Relaxed structures from a DFT study of the aqueous equilibrium [VO(NH3)(H2O)4]²⁺ ⇌ [VO(NH3)(OH)(H2O)3]⁺ + H⁺

They can include metastable forms and fragments. Learned potentials proposed many of the starting structures.

A dissolved species (10 H, 1 N, 5 O and 1 V atoms, charge +1, doublet), relaxed in B3LYP-D4 in a continuum of water:
17
pbc="F F F"
V -0.431 -0.293 -0.475
N -0.782 1.779 -0.274
H -1.731 2.04 -0.558
H -0.66 2.094 0.693
H -0.139 2.331 -0.85
O 1.609 0.076 -1.065
O 0.748 0.082 1.476
O 0.166 -2.288 -0.148
O -0.91 -0.422 -1.995
O -1.877 -0.687 0.644
H 0.207 -0.17 2.241
H -0.215 -2.721 0.635
H 2.13 0.736 -0.578
H -2.538 0.007 0.788
H 1.717 0.293 -2.005
H 1.122 -2.46 -0.117
H 1.585 -0.397 1.588

A dissolved species (8 H, 1 N, 4 O and 1 V atoms, charge +1, doublet), relaxed in B3LYP-D4 in a continuum of water:
14
pbc="F F F"
V -0.138 0.272 -0.368
N 1.69 -0.772 -0.253
H 2.424 -0.239 0.225
H 1.589 -1.659 0.252
H 2.051 -1.002 -1.184
O 0.069 0.46 1.669
O -2.14 0.623 0.07
O 0.335 1.558 -1.174
O -0.82 -1.074 -1.446
H 0.925 0.636 2.096
H -0.608 0.916 2.197
H -2.779 0.462 -0.646
H -2.398 1.458 0.496
H -0.201 -1.639 -1.934

A dissolved species (10 H, 1 N, 5 O and 1 V atoms, charge +1, doublet), relaxed in B3LYP-D4 in a continuum of water:
17
pbc="F F F"
V 0.004 0.073 -0.699
N 1.925 0.342 0.144
H 2.667 0.238 -0.554
H 2.03 1.277 0.551
H 2.12 -0.331 0.89
O -0.714 1.729 0.48
O -2.001 -0.469 -1.036
O 0.248 1.009 -1.972
O 0.404 -1.693 -1.17
O -0.473 -0.762 1.395
H -1.492 1.584 1.044
H -0.909 2.526 -0.039
H -2.156 -1.42 -1.16
H -2.655 -0.171 -0.381
H 1.336 -1.959 -1.178
H -0.176 -1.68 1.502
H -0.159 -0.293 2.185

A dissolved species (10 H, 1 N, 5 O and 1 V atoms, charge +1, doublet), relaxed in B3LYP-D4 in a continuum of water:
17
pbc="F F F"
V -0.415 -0.205 -0.509
N -0.805 1.851 -0.219
H -0.097 2.436 -0.673
H -1.712 2.135 -0.599
H -0.803 2.098 0.775
O 1.638 0.293 -0.949
O 0.597 0.08 1.548
O 0.198 -2.205 -0.262
O -0.813 -0.239 -2.057
O -1.916 -0.687 0.498
H 0.123 -0.406 2.242
H -0.257 -2.7 0.44
H 1.829 0.31 -1.901
H -2.582 -0.006 0.673
H 2.333 -0.258 -0.552
H 1.148 -2.371 -0.14
H 1.535 -0.127 1.683

A dissolved species with 12 outer waters (34 H, 1 N, 17 O and 1 V atoms, charge +1, doublet), relaxed in B3LYP-D4 in a continuum of water:
53
pbc="F F F"
V 0.119 -0.167 -1.944
N 2.097 0.454 -1.472
H 2.774 0.075 -2.138
H 2.18 1.473 -1.505
H 2.406 0.161 -0.542
O -0.515 1.758 -1.276
O -1.861 -0.754 -1.844
O 0.2 0.279 -3.48
O 0.672 -1.981 -1.912
O -0.07 -0.388 0.377
H -1.442 1.756 -0.927
H -0.506 2.41 -2.031
H -2.172 -1.674 -1.6
H -2.456 -0.116 -1.386
H 1.626 -2.119 -1.72
H 0.042 -1.322 0.677
H 0.61 0.106 0.904
O 3.367 -2.36 -1.124
H 3.257 -2.1 -0.175
H 3.619 -3.295 -1.098
O 1.784 0.927 1.892
H 1.752 1.762 1.36
H 1.188 1.105 2.653
O 2.873 -1.667 1.503
H 2.605 -0.732 1.631
H 2.028 -2.163 1.565
O -0.293 1.609 3.649
H -1.032 1.157 3.174
H -0.428 1.432 4.592
O -0.31 -4.142 -0.864
H 0.076 -3.337 -1.344
H 0.082 -4.929 -1.273
O 1.281 3.174 0.421
H 0.756 3.611 1.132
H 0.619 2.725 -0.145
O 0.364 -2.9 1.432
H -0.18 -3.151 2.193
H 0.128 -3.523 0.7
O -2.136 0.407 1.984
H -2.595 -0.363 2.354
H -1.426 0.037 1.399
O -0.378 3.496 -3.299
H -0.467 3.009 -4.134
H -1.092 4.154 -3.321
O -3.041 1.281 -0.434
H -3.834 1.828 -0.528
H -2.947 1.058 0.523
O -2.793 -3.176 -1.255
H -3.279 -3.173 -0.416
H -1.961 -3.682 -1.075
O -0.086 4.163 2.62
H -0.23 3.291 3.06
H -0.975 4.518 2.466
